Within SOGGA11, Al8AsP3Sb4 (C2) (remark: doubtful) is found to have an average electron effective mass of 0.28 mₑ.
Pd5PbAs (P4/mmm) was studied in WC, where its calculated band-gap energy equals 0.00 eV.
Within r2SCANh, Ge4Zn2O4Br3Cl (P1) is found to have a calculated lowest direct bandgap of 3.370 eV.
BaMnNiAs2 (I-4m2) (parallel spins) was studied in BEEF-vdW, where its calculated band-gap energy equals 0.00 eV.
Pd2AgCu2In (P-6m2) (under an applied pressure of 16 GPa) was studied in r2SCAN, where its atomic volume equals 13.9 Å3/atom.
Within r2SCAN, K7CuO4 (Imm2) is found to have an atomic volume of 22.8 Å3/atom.
Rb2NiBrCl2I (Amm2) was studied in HSE06 (remark: doubtful), where its directional harmonic mean hole mass ⟨1/m_h*⟩⁻¹ equals 1.837 mₑ.
LaScCu2Ni2 (P-3m1) was studied in OFR2 (remark: doubtful: it includes the strain energy of another functional's geometry), where its E_form equals -0.27 eV per atom.